DFT results

Calculations on an O atom (bonded to 3 Al at 1.76 to 1.81 Å; 3.2 Å from the defect's centre; 0.3 Å into the amorphous Al2O3 from the interface) at interstitial H (charge +1; 1.5 Å into the amorphous SiO2 from the interface) in a stack of a-Al2O3 on a-SiO2 with HSE06 ΔSCF (remark: atoms' shifts narrowly missed their lab check; one small model of the interface; includes a wider rearrangement of the stack; not converged with the cell's size) yield a core-level O 1s binding-energy shift (relative to the same atom without the defect) of 0.12 eV.
With PBEsol ΔSCF on HSE06 geometries, we obtain for an O atom (bonded to 1 Ga at 1.84 Å and 3 Zn at 2.01 to 2.13 Å; 3.0 Å from the defect's centre; 4.0 Å into the amorphous InGaZn4O7 from the interface) at an O vacancy with added 2 F (charge 0; 1.3 Å into the amorphous InGaZn4O7 from the interface) in a stack of amorphous HfO2 on amorphous InGaZn4O7 (remark: atoms' shifts narrowly missed their lab check; one small model of the interface) a core-level O 1s binding-energy shift (relative to the mean line inside the amorphous InGaZn4O7 without the defect) of -0.05 eV, an initial-state part of the O 1s shift (relative to the mean line inside the amorphous InGaZn4O7 without the defect) of -0.20 eV and a final-state (screening) part of the O 1s shift (relative to the mean line inside the amorphous InGaZn4O7 without the defect) of 0.15 eV.